First-principles data

Ta7Fe6 (R-3m), +0.8% biaxial strain in the (0001) plane
functional: EAM (force field)
energy difference ΔE with respect to the unstrained lattice: 1.855 meV atom⁻¹
average in-plane stress (tensile positive): 2.548 GPa

BiSbSTe2 (R3m), -2% biaxial strain in the (0001) plane
functional: LDA
energy difference ΔE with respect to the unstrained lattice: 6.185 meV atom⁻¹
average in-plane stress (tensile positive): -1.773 GPa

Mo7Ag (C2/m), +2% biaxial strain in the (001) plane
functional: EAM (force field)
energy difference ΔE with respect to the unstrained lattice: 14.73 meV atom⁻¹
average in-plane stress (tensile positive): 7.215 GPa

rock salt yttrium nitride, +0.8% [110] uniaxial strain
functional: PET-OMat-S+D3(BJ) (machine-learned potential)
energy difference ΔE with respect to the unstrained lattice: 0.805 meV atom⁻¹
uniaxial tensile stress (negative in compression): 2.269 GPa

β-Ag2Te (P21/c), +1.6% biaxial strain in the (010) plane
functional: PBE
energy difference ΔE with respect to the unstrained lattice: 3.244 meV atom⁻¹
average in-plane stress (tensile positive): 1.369 GPa

Ti4WC5 (R-3m), +1.6% biaxial strain in the (0001) plane
functional: MACE-MPA-0 (machine-learned potential)
energy difference ΔE with respect to the unstrained lattice: 9.114 meV atom⁻¹
average in-plane stress (tensile positive): 8.688 GPa

GaAl4As5 (Imm2), +1% strain along [001], no Poisson relaxation
functional: PET-MAD-S 1.6+D3(BJ) (machine-learned potential)
energy difference ΔE with respect to the unstrained lattice: 0.755 meV atom⁻¹
uniaxial tensile stress (negative in compression): 1.048 GPa

InAlN2 (P3m1), +2% uniaxial strain along [0001], other dimensions held
functional: WC
energy difference ΔE with respect to the unstrained lattice: 4.989 meV atom⁻¹
uniaxial tensile stress (negative in compression): 6.447 GPa

GST124, 2D sheet, isotropic in-plane strain of -2%
functional: PBE
energy difference ΔE with respect to the unstrained lattice: 6.977 meV atom⁻¹
mean normal membrane stress (tension positive): -2.398 N/m

BaSr2Sn3O9 (P4/mmm), +0.8% biaxial strain parallel to (001)
functional: PET-OMAD-S+D3(BJ) (machine-learned potential)
energy difference ΔE with respect to the unstrained lattice: 1.853 meV atom⁻¹
average in-plane stress (tensile positive): 2.722 GPa

La2YLuO6 (P3m1), +1% strain along [0001], no Poisson relaxation
functional: PBE
energy difference ΔE with respect to the unstrained lattice: 0.483 meV atom⁻¹
uniaxial tensile stress (negative in compression): 1.366 GPa

cubic barium zirconate (Pm-3m), +1.5% biaxial strain parallel to (001)
functional: AM05
energy difference ΔE with respect to the unstrained lattice: 6.792 meV atom⁻¹
average in-plane stress (tensile positive): 4.931 GPa

NaFeO2 (C2/m), +1.6% biaxial strain in the (100) plane
functional: SevenNet-l3i5 (machine-learned potential)
energy difference ΔE with respect to the unstrained lattice: 3.469 meV atom⁻¹
average in-plane stress (tensile positive): 3.065 GPa

Sc2Ta2GaAs (F222), +1.6% biaxial strain in the (010) plane
functional: PET-MAD-S 1.6 (machine-learned potential)
energy difference ΔE with respect to the unstrained lattice: 6.072 meV atom⁻¹
average in-plane stress (tensile positive): 3.336 GPa

AuCuSn2 (P-3m1), -4.5% [1-100] uniaxial strain
functional: PET-MAD-S 1.6 (machine-learned potential)
energy difference ΔE with respect to the unstrained lattice: 8.214 meV atom⁻¹
uniaxial tensile stress (negative in compression): -2.960 GPa

CaCdCo4O8 (F-43m), -1% biaxial strain parallel to (001)
functional: SevenNet-0 (machine-learned potential)
energy difference ΔE with respect to the unstrained lattice: 0.284 meV atom⁻¹
average in-plane stress (tensile positive): -0.418 GPa